With rev-vdW-DF2//r2SCAN+rVV10, we obtain for the reaction [C5H6O2]H* + Ti(NMe2)4 → [C5H6O2]Ti(NMe2)3* + HNMe2 (Ti(NMe2)4 = tetrakis(dimethylamido)titanium) at a full inhibitor layer of acetylacetone (enol) (bound by Hacac → C5H7O2* + ½ H2; 2.5 per nm²), less one molecule per cell, on clean (0001) facet of Ru (1.57 nm² cell) (remark: not checked against measurements) a transition-state energy referenced to the reactants at infinite separation of -0.80 eV, a final-state energy with products adsorbed, relative to reactants at infinite separation of -1.10 eV and an E(separated products) − E(separated reactants) of -1.01 eV. With DFT (LDA), we obtain for wurtzite Al0.67Sc0.33N with Lu on 2.08% of the cation sites (stress-free, one quasi-random Al31Sc16LuN48 cell) (remark: not checked against measurements) a lattice parameter a of 3.260 Å and a lattice constant c of 4.916 Å.